Calculated properties

compound; space group; system; functional; remark; result
BaPbHf2O6; Pmm2, no. 25; N substituting for O (N_O) (site 4 of 4), with 16.7% nitrogen; HSEsol; -; "calculated widest gap in the density of states around E_F 1.122 eV; calculated E_gap (HOMO-LUMO) 0.000 eV; net μ_spin per cell 1 μB; highest spin magnetic moment among all atomic sites 0.576 μB"
CuRhSiS4; Imma, no. 74; Ir substituting for Rh (Ir_Rh), site fraction 1/4; DFT (PBEsol); -; energy of substitution 0.27 eV
CoAg3Al3; R3m, no. 160; -; DFT (PBEsol); -; "lattice parameter a 2.844 Å; lattice parameter c 45.62 Å"
ZrSnSe4; Pmn21, no. 31; sheet, 1 ML; DFT (r2SCAN); doubtful: it includes the strain energy of another functional's geometry; enthalpy of formation -0.92 eV atom⁻¹
Hf2Fe2Zn; P4/mbm, no. 127; neutral Hf vacancy (V_Hf), simulation box of 30 atoms; DFT (r2SCAN); -; "average displacement of first-nearest-neighbor atoms away from the defect site -0.235 Å; largest displacement magnitude among host-lattice atoms 2.517 Å"
Ba2AuAg3Sn4; C222, no. 21; Cs substituting for Ba (Cs_Ba), site fraction 1/6; MACE-MPA-0 (machine-learned potential); -; energy of substitution 1.81 eV
IrRhAl2; Fm-3m, no. 225; (110) surface, 4.2 Å thick; DFT (r2SCAN); doubtful; work function Φ 4.98 eV
Ga3Al2As5; I-4m2; (100) surface, 8.0 Å film; DFT (r2SCAN); -; "mean distance to the closest neighbouring atom 2.433 Å; slab thickness between the outermost nuclei 6.541 Å; shortest interatomic distance d_min 2.418 Å"
V7Ge; Pm-3, no. 200; Si substituting for Ge (Si_Ge), site fraction 1/4; DFT (PBEsol); -; density of states within about 0.4 eV of the Fermi energy 1.022 states/eV per atom
Sc2IrCoGa4; Amm2, no. 38; (010) surface, 4.1 Å thick; DFT (r2SCAN); -; surface energy 1.69 J m-2
ordered LaScHf0.5Zr0.5Pt2; C222, no. 21; -; PET-OMat-S (machine-learned potential); -; "shear sound speed (polycrystalline) 1.520 km s⁻¹; elastic Debye temperature θ_D 179.1 K"
MgMn2P2O8F2; P1, no. 1; neutral F vacancy (V_F) (next to 2 Mn), simulation box of 30 atoms; B1WC; -; "calculated widest gap in the density of states around E_F 1.823 eV; calculated E_gap (HOMO-LUMO) 1.823 eV; net μ_spin per cell 17 μB; highest spin magnetic moment among all atomic sites 4.546 μB"
SrLa2P; R3m, no. 160; (11-20) surface, 4.1 Å thick; r2SCAN+rVV10+SOC; doubtful: it includes the strain energy of another functional's geometry; surface energy 0.83 J m-2
Ca6O5F; C2/m, no. 12; -; DFT (PBEsol); -; enthalpy of formation -2.95 eV atom⁻¹
MgPd2In; P4/mmm; -; DFT (PBEsol); -; bulk modulus K 126 GPa
NiAlP; F-43m, no. 216; (110) surface, 3.8 Å thick; DFT-LDA; -; work function Φ 4.56 eV
UPt2Sn; P63/mmc, no. 194; -; DFT (r2SCAN); doubtful: it includes the strain energy of another functional's geometry; enthalpy of formation -0.65 eV atom⁻¹
MnTiO3; Pnma, no. 62; (001) surface, 10.2 Å thick; DFT (r2SCAN); not the ground state; IP 5.26 eV
CsNa2CuS2; I4mm, no. 107; neutral Cu vacancy (V_Cu), 30-atom supercell, elemental reference states; DFT (r2SCAN); -; E_form 1.29 eV
CoCuF6; R-3, no. 148; Ni substituting for Co (Ni_Co), site fraction 1/4; r2SCAN+rVV10; doubtful: it includes the strain energy of another functional's geometry; energy of substitution 0.92 eV
CePd2Al2; Cmme, no. 67; Li substituting for Pd (Li_Pd) (4-fold site), site fraction 1/12; DFT (r2SCAN); -; "density of states within about 0.4 eV of the Fermi energy 0.899 states/eV per atom; degree of spin polarisation around E_F 22.70 %; net μ_spin per cell 6.813 μB; highest spin magnetic moment among all atomic sites 0.916 μB"
VSe2; -; neutral vanadium vacancy (Vac_V) in a sheet, simulation box of 36 atoms; DFT (r2SCAN); doubtful; work function Φ 4.85 eV
MgSbSe2I; C2/m; (100) surface, 6.6 Å film; DFT (r2SCAN); -; surface energy 0.20 J m-2
Sc2TiB6; P-31m, no. 162; Zr substituting for Sc (Zr_Sc), site fraction 1/12; PET-MAD-S 1.6 (machine-learned potential); -; energy of substitution -0.37 eV